First-principles data

1. LuZnGaO4 (P21/c): HSE06 ΔEf -2.46 eV per atom